DFT results

Crystal  Case  Method  Remark  Energy (enthalpy) relative to AcBbA BcCaB stacking [meV per unit cell]  Interlayer spacing between the facing atomic planes [Å]
bilayer of α-In2Se3 (fourfold side down) on α-In2Se3 (fourfold side up) in AcBbA AbBcA stacking  under a vertical pressure of 2 GPa, sites lettered from the bottom, anions in capitals  LDA  not checked against measurements; a layer's own planes slip at some shifts, so it may keep its form only by symmetry  223.67  3.426